Calculations on YCd3 (Fm-3m, no. 225) (at 3 GPa) with DFT (PBEsol) (remark: without LO-TO splitting) yield an ω_max(Γ) of 173 1/cm.
Calculations on TiMoN2 (P-3m1) with PET-OMat-S (machine-learned potential) yield a bulk modulus K of 304 GPa.